First-principles data

Calculations on trigonal Al2Ni3PdTi2 (space group P3m1, No. 156) with GGA-PBEsol yield a volume per atom of 13.6 A^3/atom.